First-principles data

| formula | space group | case | functional | change in total cell magnetization due to one vacancy [μB] |
|---|---|---|---|---|
| Ti6Ir7Ga16 | Fm-3m | Va_Ga[0] center | r2SCAN meta-GGA | 0.00 |
| 2H delafossite cuprous aluminate | - | Va_O[0] center | r2SCAN meta-GGA | 0.00 |
| Sc3GaO | Pm-3m | Va_Ga[0] center | r2SCAN meta-GGA | 0.00 |
| Mn2Ge3O8 | C2/m | Va_O[0] center | r2SCAN meta-GGA | 0.00 |
| Ti4BN3 | C2/m | Va_N[0] center | r2SCAN meta-GGA | 0.00 |
| GaV3O9 | C2/c | neutral V vacancy | r²SCAN+U | 1 |
| Sr2RhZn | P21/m | Va_Zn[0] center | r2SCAN meta-GGA | 0.00 |
| La4Pt3Te | P63/mmc | Va_Pt[0] center | r2SCAN meta-GGA | 0.00 |